Computed values

crystal  symmetry  system  theory  remark  isotropic ⁶⁹Ga hyperfine coupling a [MHz]  axial ⁶⁹Ga hyperfine coupling b (A∥ = a + 2b) [MHz]
GaN (gallium(III) nitride)  -  lithium-zinc pair (Li_Ga–Zn_Ga), charge -1, spin 1, about Cs symmetry, nucleus: Ga with 4 N at 1.92 to 1.95 Å, 1.95 Å from the atom with the most spin  PBEsol on HSE06 geometries  the isotropic part lacks core polarization  -33.4  1.24
β-gallia  #12  substitutional rhenium impurity at the gallium site (Re_Ga), charge +1, spin 3/2, on the Ga site with 6 O at a mean 2.00 Å, about Cs symmetry, nucleus: Ga with 4 O at 1.82 to 1.85 Å, 3.39 Å from the atom with the most spin, mean of 2 alike  HSE06  the isotropic part lacks core polarization  15.5  1.16